Task: estimate the DFT (PBE) result for ZnHfO3 [Cm].
Answer: formation energy -2.44 eV per atom